Simulation summary

crystal	symmetry	case	theory	remark	result
trigonal Ni2Al3	P-3m1, no. 164	unsupported (11-20) film with a thickness of 1.2 nm, made, 6-layer slab	PBEsol on rescaled r²SCAN geometries	-	N(EF) 0.385 states/(eV atom)
indium zinc oxide (amorphous, 1 In per 2 Zn)	-	In atom (bonded to 5 O; 2.56 Å from the defect) at an O vacancy holding one H (charge -1; as H on metal; the missing O was bonded to 1 In and 3 Zn; nearest metals Zn at 1.9 Å, Zn at 2.1 Å, In at 2.3 Å, Zn at 2.4 Å and Zn at 2.8 Å)	DFT-r2SCAN	such values missed their lab check, which had only other elements; a learned potential made the glass; it may ionize in a larger cell; metals trap two of the electrons, and in HSE06 such forms are almost never as stable as charge +1	¹¹⁵In NQCC (C_Q) 78 MHz; quadrupole asymmetry parameter η 0.23